Task: estimate the DFT-HSE06 result for spinel ZnGa2O4 (Fd-3m) (temperature: 300).
Answer: lattice thermal conductivity in its best direction at 300 K by the Boltzmann equation in HSE06 23.40 W/(m K), mean lattice thermal conductivity with one isotope of each element at 300 K by the Boltzmann equation in HSE06 23.84 W/(m K), share of the heat-carrying phonons' scattering that is by four-phonon collisions at 300 K by the Boltzmann equation in HSE06 3.7 %, free path beyond which half of the heat is carried at 300 K by the Boltzmann equation in HSE06 182.5 nm, lattice thermal conductivity along a at 300 K by the Boltzmann equation in HSE06 23.40 W/(m K) and lattice thermal conductivity along b at 300 K by the Boltzmann equation in HSE06 23.40 W/(m K)
As measured, it has a thermal conductivity of 22.1 W/(m K) (spinel, single crystal, 298 K).